Calculated properties

crystal & space group & functional & ΔE_mix vs. C2221 GeSiO₄ and C2221 CSiO₄ [meV atom⁻¹] \\
\hline
GeC₃Si₄O₁₆ & #5 & DFT (PBE) & 14.39 \\